r2SCAN predicts that monoclinic MoCrC (No. 14) has an electrons per atom (filled shells, Mo 4d) of 5.1, a band centre from the Fermi level (filled shells, Mo 4d) of -3.32 eV, an electrons per atom (filled shells, Cr 3d) of 5.0, a band centre from the Fermi level (filled shells, Cr 3d) of -2.41 eV, an electrons per atom (filled shells, C 2p) of 3.3 and a band centre from the Fermi level (filled shells, C 2p) of -5.01 eV.

r2SCAN+rVV10 predicts that KTl2SbBr6 (R3) has an electrons per atom (filled shells, K 3p) of 6.0, a band centre from the valence band top (filled shells, K 3p) of -12.50 eV, an electrons per atom (filled shells, Tl 6s) of 2.0, a band centre from the valence band top (filled shells, Tl 6s) of -3.63 eV, an electrons per atom (filled shells, Tl 6p) of 0.8 and an electrons per atom (filled shells, Sb 5s) of 2.0.